Relaxed structures from a DFT study of S on P's site at the P core of the 90° Shockley partial in InP (F-43m)

They can include metastable forms and reference structures, such as a clean host or a free molecule. Learned potentials proposed many of the starting structures, and made any amorphous part.

The defect in the dipole's cell (In288P287S, charge +1, net moment 2 μB), relaxed in r2SCAN:
576
Lattice="20.4103 -20.5032 0.021 22.9027 20.5032 -0.0398 0 0 16.707" pbc="T T T"
P 11.409 -10.7 0.01
P 21.137 -7.27 0.003
P 28.3 -7.256 0.014
In 8.958 -6.381 0.007
In 23.547 -6.4 0.004
In 30.698 -6.423 0.032
P 30.769 -3.877 0.044
P 8.869 -3.814 0.009
P 23.682 -3.843 0.007
In 18.93 -3.008 -0.001
In 26.09 -2.957 -0.001
P 19.344 -0.468 -0.008
P 26.484 -0.421 -0.005
In 8.256 0.432 0.049
P 22.059 2.984 -0.004
P 29.315 2.956 0.008
In 17.367 3.891 -0.005
In 24.485 3.86 -0.002
P 31.868 6.307 0.015
P 17.427 6.431 0.001
P 24.593 6.417 -0.004
In 34.286 7.211 -0.027
In 19.827 7.278 -0.007
In 27.016 7.267 0.003
P 12.645 9.814 -0.017
P 19.839 9.826 -0.008
P 27.051 9.829 -0.012
In 15.042 10.644 0.019
In 22.237 10.691 -0.018
In 29.475 10.673 -0.006
P 29.448 13.242 -0.026
In 17.397 14.032 -0.022
P 3.558 -0.444 0.063
In 14.636 0.628 0.147
In 31.805 3.707 0.075
P 15.009 13.187 0.06
In 33.161 -3.099 0.258
P 33.874 -0.631 0.837
In 11.931 0.631 1.633
P 35.952 -0.634 1.703
P 12.743 -3.757 1.941
In 12.667 -6.345 2.029
P 29.948 -0.476 2.048
In 40.889 0.447 2.022
P 11.412 3.086 2.03
In 6.748 3.906 2.038
In 9.052 7.302 2.033
P 20.857 16.639 2.034
In 23.24 17.509 2.034
P 22.884 20.057 2.041
P 17.631 -17.511 2.069
In 20.038 -16.651 2.084
P 19.914 -14.097 2.086
P 27.079 -14.056 2.071
In 15.019 -13.288 2.087
In 22.317 -13.241 2.091
P 15.033 -10.705 2.086
P 22.286 -10.686 2.089
P 29.445 -10.667 2.081
In 31.856 -9.887 2.091
In 10.208 -9.793 2.102
In 17.459 -9.843 2.091
In 24.682 -9.815 2.093
P 31.846 -7.358 2.098
P 17.516 -7.273 2.097
P 24.719 -7.263 2.093
P 10.226 -7.2 2.094
In 19.944 -6.421 2.094
In 27.119 -6.407 2.096
P 20.09 -3.858 2.102
P 27.214 -3.856 2.092
P 5.235 -3.82 2.094
In 36.51 -3.134 2.065
In 15.256 -2.98 2.058
In 22.517 -2.978 2.093
In 29.612 -3.018 2.113
In 7.653 -2.926 2.132
P 15.83 -0.462 2.115
P 22.877 -0.432 2.096
In 4.808 0.433 2.123
In 18.24 0.429 2.083
In 25.304 0.458 2.066
P 4.396 2.975 2.066
P 18.487 2.976 2.083
P 25.673 3 2.094
In 35.52 3.705 2.053
In 28.134 3.835 2.101
In 20.894 3.852 2.086
In 13.781 3.975 2.082
P 35.496 6.305 2.054
P 20.997 6.407 2.084
P 28.223 6.402 2.093
P 13.834 6.495 2.085
In 30.669 7.212 2.106
In 16.247 7.272 2.09
In 23.403 7.279 2.084
P 16.248 9.81 2.098
P 23.436 9.838 2.074
P 30.701 9.801 2.08
In 18.641 10.664 2.082
In 25.847 10.698 2.074
P 18.596 13.211 2.071
P 25.817 13.26 2.058
In 20.98 14.085 2.059
In 28.232 14.12 2.064
In 34.23 -6.543 2.201
P 7.279 -0.378 2.246
P 33.008 2.859 2.212
P 34.172 -4.013 2.368
In 32.284 0.391 2.581
P 12.357 -0.465 3.913
In 37.108 0.425 3.915
P 39.594 -0.438 4.023
In 11.622 -2.943 4.095
In 1.173 0.433 4.147
In 28.806 0.424 4.106
P 14.924 2.989 4.136
P 36.852 2.965 4.111
In 39.29 3.83 4.108
In 10.235 3.977 4.141
P 10.249 6.505 4.125
In 34.3 7.22 4.148
P 22.185 13.234 4.147
P 29.507 13.303 4.147
In 24.586 14.093 4.146
P 24.457 16.649 4.127
In 19.652 17.526 4.104
P 21.237 -17.522 4.172
In 23.631 -16.66 4.181
P 16.276 -14.113 4.167
P 23.508 -14.108 4.179
In 18.695 -13.256 4.173
In 25.896 -13.243 4.177
P 11.416 -10.693 4.184
P 18.677 -10.694 4.175
P 25.852 -10.695 4.18
In 28.246 -9.86 4.175
In 13.832 -9.795 4.166
In 21.09 -9.837 4.178
P 21.14 -7.278 4.179
P 28.246 -7.324 4.183
P 13.862 -7.206 4.15
In 30.659 -6.587 4.19
In 16.31 -6.389 4.18
In 23.546 -6.404 4.18
In 9.027 -6.267 4.186
P 30.627 -4.069 4.177
P 37.72 -3.905 4.157
P 16.424 -3.816 4.188
P 23.679 -3.849 4.182
P 9.06 -3.653 4.194
In 3.954 -2.993 4.175
In 18.896 -2.989 4.185
In 26.086 -2.98 4.179
P 3.59 -0.444 4.183
P 19.297 -0.446 4.222
P 26.411 -0.433 4.177
In 14.725 0.434 4.217
In 21.737 0.439 4.2
P 29.335 2.95 4.203
P 22.056 2.987 4.18
P 7.867 3.102 4.15
In 17.321 3.843 4.168
In 24.481 3.866 4.178
P 31.87 6.34 4.222
P 17.41 6.391 4.174
P 24.6 6.427 4.174
In 12.646 7.312 4.174
In 19.81 7.253 4.172
In 27.023 7.287 4.173
P 12.641 9.841 4.178
P 19.833 9.805 4.166
P 27.072 9.855 4.162
In 15.057 10.611 4.197
In 22.229 10.678 4.163
In 29.499 10.718 4.159
P 15.041 13.142 4.233
In 17.404 14.046 4.162
In 31.837 3.756 4.297
In 32.922 -3.132 4.435
In 8.352 0.59 4.392
P 32.237 -0.646 5.073
In 10.846 0.62 5.639
P 30.192 -0.622 5.996
P 36.182 -0.505 6.052
In 40.838 0.43 6.121
P 17.607 -17.522 6.241
In 36.524 -3.052 6.226
P 11.422 3.057 6.181
In 35.64 3.835 6.244
In 13.794 3.902 6.211
P 13.829 6.441 6.245
P 35.557 6.397 6.235
In 9.056 7.3 6.229
P 18.606 13.198 6.24
P 25.806 13.244 6.236
In 20.982 14.095 6.23
In 28.221 14.096 6.232
P 20.853 16.653 6.196
In 23.237 17.522 6.21
P 22.876 20.073 6.181
In 20.022 -16.666 6.257
P 19.904 -14.108 6.264
P 27.08 -14.059 6.281
In 22.309 -13.251 6.268
In 15.072 -13.237 6.258
P 15.055 -10.668 6.251
P 22.279 -10.693 6.269
P 29.448 -10.664 6.268
In 31.853 -9.863 6.294
In 10.213 -9.788 6.272
In 17.48 -9.826 6.262
In 24.675 -9.823 6.265
P 17.531 -7.262 6.256
P 24.71 -7.271 6.271
P 31.846 -7.329 6.302
P 10.23 -7.196 6.272
In 34.246 -6.543 6.33
In 19.957 -6.413 6.266
In 27.113 -6.436 6.274
In 12.67 -6.337 6.262
P 5.211 -3.85 6.257
P 20.104 -3.854 6.264
P 27.192 -3.885 6.278
P 12.74 -3.744 6.272
In 29.588 -3.113 6.251
In 15.242 -2.959 6.304
In 22.532 -2.979 6.275
In 7.618 -2.942 6.265
P 22.916 -0.435 6.279
In 4.66 0.429 6.315
In 18.137 0.431 6.32
In 25.333 0.463 6.287
P 4.386 2.982 6.261
P 18.468 2.973 6.266
P 25.67 3.007 6.271
In 20.883 3.846 6.268
In 6.748 3.9 6.265
In 28.117 3.855 6.261
P 20.991 6.403 6.264
P 28.22 6.417 6.265
In 16.236 7.247 6.262
In 23.399 7.272 6.262
In 30.654 7.259 6.283
P 16.252 9.784 6.278
P 23.431 9.83 6.254
P 30.695 9.834 6.256
In 18.642 10.651 6.253
In 25.844 10.684 6.251
P 34.213 -4.007 6.405
P 7.046 -0.44 6.351
P 15.665 -0.411 6.407
P 33.222 2.934 6.38
In 33.892 0.454 6.672
P 10.704 -0.427 8.048
In 37.384 0.394 8.113
In 13.843 -9.823 8.347
P 13.898 -7.247 8.327
P 37.72 -3.935 8.3
In 11.292 -2.942 8.273
P 39.774 -0.455 8.256
P 26.633 -0.427 8.293
In 29.121 0.436 8.265
P 36.884 2.925 8.309
P 7.936 2.992 8.332
P 29.383 2.98 8.321
P 14.945 3.135 8.343
In 39.295 3.841 8.306
In 10.278 3.928 8.273
P 10.25 6.464 8.31
In 34.306 7.235 8.329
In 12.647 7.279 8.335
P 27.052 9.826 8.344
In 22.234 10.695 8.34
P 29.447 13.245 8.33
P 22.185 13.252 8.326
In 17.406 14.024 8.323
In 24.589 14.105 8.323
P 24.462 16.661 8.304
In 19.66 17.493 8.291
P 21.22 -17.523 8.351
In 23.611 -16.655 8.362
P 16.283 -14.101 8.35
P 23.509 -14.097 8.359
In 18.701 -13.246 8.356
In 25.887 -13.192 8.353
P 11.417 -10.681 8.365
P 18.679 -10.682 8.355
P 25.873 -10.646 8.356
In 21.093 -9.827 8.358
In 28.272 -9.799 8.353
P 21.144 -7.265 8.359
P 28.305 -7.249 8.365
In 8.957 -6.38 8.363
In 16.339 -6.417 8.353
In 23.555 -6.395 8.363
In 30.708 -6.418 8.383
P 16.486 -3.855 8.352
P 30.785 -3.856 8.371
P 8.868 -3.813 8.366
P 23.704 -3.834 8.364
In 3.969 -2.984 8.353
In 18.939 -3.002 8.364
In 26.118 -2.958 8.371
P 19.361 -0.462 8.359
P 3.552 -0.443 8.422
In 1.117 0.426 8.351
In 8.253 0.432 8.407
In 21.782 0.437 8.372
P 22.062 2.987 8.357
In 31.864 3.786 8.413
In 17.364 3.896 8.354
In 24.486 3.863 8.363
P 17.424 6.434 8.358
P 24.594 6.419 8.355
P 31.877 6.363 8.364
In 19.823 7.282 8.351
In 27.019 7.262 8.361
P 12.643 9.813 8.352
P 19.836 9.831 8.35
In 15.053 10.607 8.364
In 29.473 10.677 8.351
P 15.031 13.141 8.388
In 14.634 0.63 8.506
In 33.205 -3.124 8.551
P 33.999 -0.662 9.029
P 36.015 -0.641 10.009
In 11.928 0.632 9.987
P 12.745 -3.755 10.295
P 17.623 -17.515 10.43
In 20.031 -16.653 10.443
P 19.913 -14.098 10.443
P 27.08 -14.051 10.427
In 15.028 -13.285 10.44
In 22.316 -13.239 10.447
P 15.04 -10.702 10.44
P 22.292 -10.681 10.445
P 29.442 -10.658 10.439
In 17.466 -9.839 10.446
In 24.689 -9.807 10.449
P 24.735 -7.253 10.449
P 10.228 -7.199 10.45
In 12.669 -6.343 10.385
In 36.545 -3.143 10.399
In 15.257 -2.979 10.412
P 22.983 -0.429 10.444
In 18.239 0.434 10.44
In 25.459 0.436 10.428
In 40.847 0.438 10.389
P 4.395 2.977 10.423
P 18.487 2.982 10.44
P 25.703 2.99 10.436
P 11.411 3.087 10.385
In 35.544 3.703 10.396
In 6.747 3.91 10.393
In 20.893 3.859 10.443
In 13.779 3.976 10.437
P 35.508 6.304 10.403
P 20.996 6.412 10.439
P 28.238 6.378 10.438
P 13.834 6.496 10.442
In 9.052 7.31 10.389
In 23.402 7.282 10.441
P 23.434 9.841 10.43
P 30.702 9.807 10.437
In 18.637 10.671 10.439
In 25.847 10.697 10.429
P 18.588 13.22 10.431
P 25.815 13.26 10.415
In 20.973 14.092 10.416
In 28.23 14.119 10.421
P 20.844 16.645 10.393
In 23.229 17.513 10.392
P 22.856 20.06 10.398
In 31.845 -9.861 10.454
In 10.212 -9.792 10.46
P 17.527 -7.268 10.453
P 31.835 -7.327 10.47
In 34.25 -6.604 10.517
In 19.957 -6.414 10.452
In 27.134 -6.389 10.452
P 20.117 -3.85 10.459
P 5.232 -3.82 10.452
P 27.259 -3.835 10.458
In 22.551 -2.968 10.458
In 29.667 -2.999 10.47
In 7.65 -2.925 10.488
P 15.832 -0.46 10.47
P 30.047 -0.453 10.455
In 4.803 0.434 10.481
P 33.027 2.904 10.537
In 28.164 3.803 10.452
In 30.672 7.221 10.469
In 16.247 7.275 10.45
P 16.246 9.812 10.463
P 34.232 -4.091 10.62
P 7.274 -0.378 10.603
In 32.417 0.417 10.673
P 12.355 -0.465 12.265
In 37.003 0.374 12.334
In 11.621 -2.943 12.449
P 39.541 -0.439 12.394
P 21.236 -17.52 12.528
In 23.63 -16.654 12.536
P 16.267 -14.128 12.524
P 23.513 -14.1 12.534
In 18.686 -13.262 12.529
In 25.901 -13.226 12.532
P 11.42 -10.703 12.539
P 18.679 -10.698 12.529
P 25.868 -10.674 12.535
In 13.832 -9.799 12.521
In 21.093 -9.834 12.533
In 28.26 -9.819 12.532
P 21.154 -7.273 12.534
P 28.275 -7.277 12.543
P 13.864 -7.209 12.504
In 16.313 -6.39 12.532
In 23.563 -6.392 12.539
In 9.026 -6.269 12.541
P 37.698 -3.892 12.531
P 16.43 -3.816 12.539
P 23.725 -3.837 12.54
P 9.059 -3.654 12.548
In 3.946 -2.991 12.529
In 18.903 -2.987 12.532
P 3.576 -0.443 12.537
In 1.155 0.432 12.504
In 21.771 0.434 12.524
P 36.826 2.933 12.473
P 14.925 2.99 12.489
P 22.069 2.985 12.524
P 7.868 3.105 12.503
In 17.32 3.85 12.524
In 39.265 3.809 12.469
In 24.499 3.855 12.524
In 10.235 3.98 12.495
P 17.409 6.398 12.535
P 24.607 6.418 12.52
P 10.25 6.509 12.478
In 34.306 7.206 12.503
In 12.645 7.322 12.527
In 19.808 7.26 12.527
In 27.032 7.273 12.518
P 19.829 9.812 12.522
P 27.075 9.844 12.511
P 12.639 9.851 12.53
In 22.226 10.683 12.518
In 29.5 10.713 12.518
P 22.179 13.239 12.504
P 29.507 13.3 12.502
In 17.39 14.059 12.521
In 24.58 14.096 12.5
P 24.448 16.652 12.483
In 19.634 17.534 12.467
In 30.673 -6.464 12.56
P 30.68 -3.926 12.588
In 26.142 -2.957 12.565
P 19.321 -0.445 12.561
P 26.573 -0.425 12.553
In 14.721 0.436 12.568
P 29.347 2.951 12.567
In 31.822 3.745 12.642
P 31.878 6.331 12.573
In 15.054 10.626 12.562
P 15.027 13.158 12.601
In 33.062 -3.175 12.672
S 33.386 -0.692 12.674
In 29.051 0.386 12.688
In 8.352 0.592 12.745
In 10.846 0.623 13.991
P 36.141 -0.484 14.546
In 40.805 0.421 14.483
P 11.424 3.059 14.534
P 22.855 20.074 14.538
P 17.597 -17.526 14.599
In 20.013 -16.667 14.61
P 19.903 -14.108 14.618
P 27.084 -14.053 14.633
In 15.048 -13.264 14.611
In 22.309 -13.246 14.621
P 15.045 -10.689 14.604
P 22.288 -10.686 14.622
P 29.451 -10.654 14.62
In 10.213 -9.796 14.625
In 17.471 -9.837 14.613
In 24.685 -9.806 14.619
In 31.851 -9.838 14.639
P 17.528 -7.271 14.608
P 24.736 -7.251 14.628
P 10.23 -7.202 14.625
In 19.954 -6.418 14.615
In 27.139 -6.383 14.635
In 12.668 -6.34 14.613
P 5.211 -3.851 14.607
P 20.104 -3.858 14.61
P 12.739 -3.747 14.623
In 22.533 -2.981 14.616
In 36.517 -3.016 14.614
In 7.618 -2.943 14.616
P 22.92 -0.439 14.612
In 25.345 0.448 14.605
P 4.389 2.984 14.612
P 18.473 2.972 14.613
P 25.676 2.998 14.619
In 20.889 3.843 14.611
In 35.591 3.767 14.605
In 6.75 3.904 14.617
In 13.796 3.904 14.562
In 28.124 3.856 14.632
P 35.534 6.346 14.593
P 13.832 6.443 14.594
P 20.995 6.4 14.612
P 28.221 6.417 14.618
In 30.661 7.239 14.643
In 9.058 7.31 14.581
In 16.234 7.261 14.621
In 23.404 7.267 14.608
P 16.246 9.801 14.645
P 23.433 9.827 14.602
P 30.698 9.819 14.611
In 18.639 10.659 14.609
In 25.845 10.68 14.598
P 18.595 13.206 14.598
P 25.807 13.241 14.585
In 20.973 14.1 14.587
In 28.221 14.095 14.584
P 20.838 16.657 14.558
In 23.225 17.524 14.566
P 31.844 -7.303 14.651
In 34.235 -6.492 14.7
P 27.281 -3.835 14.652
In 15.241 -2.96 14.652
In 29.661 -2.881 14.681
P 30.378 -0.451 14.698
P 7.045 -0.44 14.702
In 4.661 0.431 14.663
In 18.141 0.429 14.655
P 33.153 2.859 14.724
P 34.192 -3.951 14.79
P 15.668 -0.412 14.753
In 33.674 0.345 15.002
P 10.707 -0.426 16.4
In 37.371 0.408 16.538
In 11.293 -2.942 16.625
P 39.762 -0.453 16.637
In 28.945 0.401 16.582
In 10.28 3.93 16.625
P 21.222 -17.524 16.7
In 23.613 -16.655 16.713
P 16.277 -14.101 16.705
P 23.51 -14.098 16.71
In 18.695 -13.247 16.707
In 25.887 -13.193 16.705
P 18.674 -10.685 16.707
P 25.871 -10.648 16.709
In 13.835 -9.835 16.697
In 21.089 -9.83 16.709
In 28.27 -9.802 16.706
P 13.892 -7.257 16.678
In 16.332 -6.424 16.702
P 16.478 -3.861 16.701
P 37.703 -3.93 16.68
In 3.971 -2.984 16.703
In 1.124 0.427 16.694
In 21.758 0.437 16.693
P 36.871 2.935 16.684
P 7.939 2.992 16.683
P 14.947 3.133 16.693
In 39.283 3.844 16.661
P 10.253 6.465 16.66
In 12.651 7.28 16.681
P 22.187 13.248 16.674
In 24.59 14.102 16.672
P 24.465 16.659 16.651
In 19.645 17.495 16.659
